{"compound": "betaII-Li2O4SiZn (120) surface", "system": "outermost layer Li, subsurface O, Zn, half a layer of O and LiO", "method": "DFT (r2SCAN)", "surface energy [J/m2]": 0.8}
{"compound": "CuPt-ordered Ga2AsP", "space_group": "R3m", "system": "C on P's site, in the growth that favours it most", "method": "r²SCAN with HSE06 band edges", "formation energy with Fermi level at valence band top (charge 0) [eV]": 2.04, "formation energy with Fermi level at valence band top (charge -1) [eV]": 2.08}